Calculated properties

According to PW91, 2H-GeSi (uniaxial strain ∥ [1-100]: -1%) has a computed minimum vertical band gap of 0.373 eV.